## Li2ZrS3 [C2/m]
HSE06 results
computed lowest direct bandgap: 2.32 eV

## HfTe5 [Cmcm]
r2SCAN, with independent particles results
film extinction coefficient at 365 nm: 1.76
365 nm refractive index (RI) of the film: 2.58

## Sr4SbI5 [C2/m]
Boltzmann equation in r2SCAN+rVV10 results
wave-like tunneling fraction of the lattice thermal conductivity at 300 K from the Boltzmann transport equation with r2SCAN: 12.61 %
r2SCAN Boltzmann-transport lattice thermal conductivity anisotropy (highest/lowest direction) at 300 K: 2.28
minimum over directions of the lattice thermal conductivity κ_l at 300 K from r2SCAN Boltzmann transport: 0.55 W m⁻¹ K⁻¹
r2SCAN Boltzmann-equation mean phonon linewidth relative to frequency at 300 K: 3.21 %
directionally averaged lattice thermal conductivity κ_L at 300 K from the r2SCAN phonon BTE: 0.83 W m⁻¹ K⁻¹

## Nd5Mg [R32]
r2SCAN results
electron-phonon resistivity at 300 K: 188.5 μΩ-cm